Simulation summary

## monoclinic RuAc2O6H in #14
DFT (r2SCAN) results
volume: 14 Å³ per atom

## tetragonal platinum tin selenide (PtSn5Se4) in #139
r2SCAN+rVV10 results
mean Bader basin volume (Pt): 27.0 Å³
mean Bader basin volume (Sn): 21.7 Å³
mean Bader basin volume (Se): 28.1 Å³

## tetragonal cerium thorium oxide (Ce4ThO9) in #82
r2SCAN+U results
sizes of spin moments (with spin-orbit coupling, Ce): 0.47 μB
net spin moment (with spin-orbit coupling): 1.94 μB per formula unit

## tetragonal ordered La2Mg0.5Zn2.5 in #123
DFT (r2SCAN) results
field gradient Vzz (Mg): -0.85 ×10²¹ V/m²
field gradient's asymmetry (Mg): 0.00
quadrupole coupling size (Mg): 4.10 MHz
highest NQR line (Mg): 1.23 MHz